Calculated properties

| compound | symmetry | system | method | γ_surf [J/m²] |
|---|---|---|---|---|
| Hf5TiN5 | C2/m, no. 12 | (201) face | r2SCAN | 2.03 |